Computed values

amorphous InGaZnO4 with 6.9 OH/nm², band of the skeletal bend at Ga bonded to five O (mixed with the bend of OH bonded to Ga and In; Ga-O stretch of O bonded to two Ga and Zn; one mode per cell) at the reacting site after the step O-GaMe2* + H2O → O-GaMe(OH)* + CH4 (earlier: GaMe3 binds at O-H and loses Me as CH4), 1.2 nm² per periodic cell
functional: r²SCAN+rVV10
remark: one small patch, and a learned potential made the glass; the product may have lower forms
portion of the band attributable to the stated motion: 26 %

α-cristobalite SiO2(101) with 4.9 single silanols per nm², band of the Hf-Cl stretch of Cl bonded to Hf (one mode per cell) at the reacting site after the step Zn-O-H* + HfCl4 → Zn-O-HfCl3* + HCl (earlier: ZnMe2 binds at O-H and loses Me as CH4, then H2O replaces the grafted group's Me with OH, releasing CH4), 1.6 nm² cell
functional: r²SCAN+rVV10
remark: the product may have lower forms; less sure, as it couples to atoms that were held
portion of the band attributable to the stated motion: 67 %

ruthenium(0001) carrying a quarter monolayer of oxygen in hcp hollows, (2×2), band of the umbrella of CH3 bonded to N (mixed with the antisymmetric deformation of CH3 bonded to N; one mode per cell) at the reacting site after the step SiMe3(NMe2) → SiMe3* + NMe2*, 1.0 nm² per periodic cell
functional: r²SCAN+rVV10
remark: the product may have lower forms
portion of the band attributable to the stated motion: 75 %

Si0.5Ge0.5(100) surface with OH on the dimer Si and H on the dimer Ge, in a zigzag pattern along each row, band of the bend of OH bonded to Si (mixed with the Si-O stretch of OH bonded to Si; motion of the slab's own bonds; one mode per cell) at the reacting site before the step O-H* + Hf(NMe2)4 → O-Hf(NMe2)3* + HNMe2, 1.2 nm² per periodic cell
functional: r²SCAN+rVV10
remark: one random arrangement of the alloy
portion of the band attributable to the stated motion: 39 %

fully OH-covered Si-face 4H-SiC(0001) surface (one OH on each surface Si), band of the bend of OH bonded to Si (mixed with the Si-O stretch of OH bonded to Si; the 4th highest in wavenumber of 4 such; one mode per cell) at the reacting site after the step O-H* + Hf(NMe2)4 → O-Hf(NMe2)3* + HNMe2, 1.0 nm² per periodic cell
functional: r²SCAN+rVV10
remark: an idealized termination; the product may have lower forms
portion of the band attributable to the stated motion: 67 %

hydroxylated m-HfO2(-111) surface (OH coverage: 2.3 nm⁻² terminal, 2.3 nm⁻² bridging), band of the twist of CH2 bonded to two C (mixed with the rock of CH3 bonded to C; one mode per cell) at the reacting site after the step O-H* + Ru(EtCp)(dmpd) → O-Ru(EtCp)* + Hdmpd (dmpd = 2,4-dimethylpentadienyl), 1.3 nm² per periodic cell
functional: r²SCAN+rVV10
remark: the product may have lower forms
portion of the band attributable to the stated motion: 57 %

bare (010) surface of β-Ga2O3, band of the skeletal bend at N bonded to two C and two Ga (mixed with the Ga-N stretch of N bonded to two C and two Ga; skeletal bend at Ga bonded to N and three O; one mode per cell) at the reacting site after the step SiMe3(NMe2) → SiMe3* + NMe2*, 1.4 nm² per periodic cell
functional: r²SCAN+rVV10
remark: the product may have lower forms
portion of the band attributable to the stated motion: 31 %

adsorbate-free Mo(110), band of the skeletal bend at N bonded to two C and two Mo (mixed with the antisymmetric Mo-N stretch of N bonded to two C and two Mo; the lower in wavenumber of 2 such; one mode per cell) at the reacting site after the step SiMe3(NMe2) → SiMe3* + NMe2*, 1.1 nm² per periodic cell
functional: r²SCAN+rVV10
remark: the product may have lower forms
portion of the band attributable to the stated motion: 37 %

Ir(111), with a quarter layer of O in fcc hollows (2×2), band of the bend of CH bonded to two C and Ir (mixed with the C-C stretch of CH bonded to two C and Ir; the 5th highest in wavenumber of 6 such; 4 modes per cell) at the reacting site after the step RuCp2 → Ru(C5H5)* + C5H5*, 1.0 nm² cell
functional: r²SCAN+rVV10
remark: the product may have lower forms
portion of the band attributable to the stated motion: 71 %

otherwise H-terminated Si(111), band of the rock of SiH2 bonded to Cl and Si (mixed with the motion of the slab's own bonds; one mode per cell) at the reacting site after the step SiH2Cl2(g) → SiH2Cl* + Cl* (at two neighbouring top atoms (bare Si and bare Si)), 1.2 nm² per periodic cell
functional: r²SCAN+rVV10
remark: the product may have lower forms
portion of the band attributable to the stated motion: 69 %

OH-terminated α-Al2O3(0001) with 15.3 bridging OH nm⁻², band of the Al-O stretch of OH bonded to two Al (mixed with the Al-O stretch of OH bonded to two Al and Ru; one mode per cell) at the reacting site after the step O-H* + Ru(EtCp)2 → O-Ru(EtCp)* + EtCpH, 1.4 nm² per periodic cell
functional: r²SCAN+rVV10
remark: the product may have lower forms; less sure, as it couples to atoms that were held
portion of the band attributable to the stated motion: 44 %

(0001) face of beta-Si3N4 carrying 6.0 NH2 sites and 6.0 NH sites per nm², band of the wag of NH2 bonded to Hf and Si (the lower in wavenumber of 2 such; one mode per cell) at the reacting site after the step N-H* + N-HfCl3* → (N)2HfCl2* + HCl (earlier: HfCl4 binds at N-H and loses Cl as HCl), 1.5 nm² per periodic cell
functional: r²SCAN+rVV10
remark: the product may have lower forms; less sure, as it couples to atoms that were held
portion of the band attributable to the stated motion: 79 %

MgO(111) with a bridging OH density of 13.1 nm⁻², band of the Mg-O stretch of OH bonded to three Mg (2 modes per cell) at the reacting site after the step O-H* + MoO2Cl2 → O-MoO2Cl* + HCl, 0.9 nm² per periodic cell
functional: r²SCAN+rVV10
remark: the product may have lower forms; less sure, as it couples to atoms that were held
portion of the band attributable to the stated motion: 73 %

bare GaN(10-10), band of the Hf-Cl stretch of Cl bonded to Hf (one mode per cell) at the reacting site after the step HfCl4 → HfCl3* + Cl*, 1.0 nm² cell
functional: r²SCAN+rVV10
remark: the product may have lower forms; less sure, as it couples to atoms that were held
portion of the band attributable to the stated motion: 76 %